## In4GaPAs4 [I4mm, no. 107]
PET-OMat-S (machine-learned potential) results
remark: without LO-TO splitting
highest zone-center phonon: 229 cm⁻¹